When ordered Hf0.5Zr0.5Fe2 [P-6m2] is calculated with DFT-PBE, the electronic density of states near the Fermi level (within about 0.4 eV) is 0.982 states/eV per atom, the spin polarisation near the Fermi level is -10.35 % and the largest local spin magnetic moment μ_spin is 1.676 μ_B.
When a Ba dopant on a Rb site in RbAu [Pm-3m] (6.25% Ba doping) is calculated with DFT-PBEsol, the calculated E_LUMO − E_HOMO is 0.000 eV.
When a two-dimensional (2D) nanosheet of WMo2S4Se2 [Cm] (1-layer-thick film) is calculated with HSE06@PBE, the calculated E_gap is 2.3 eV.
We ran DFT-PBE on ordered Sn0.5Si0.5O2 [C2] and found that its electron effective mass is 0.64 mₑ.